Calculated properties

| formula | symmetry | case | theory | computed bandgap energy [eV] |
|---|---|---|---|---|
| Ba₂Sb₂O₅ | P2₁/c | +1% equibiaxial strain in (001) | r2SCAN | 2.04 |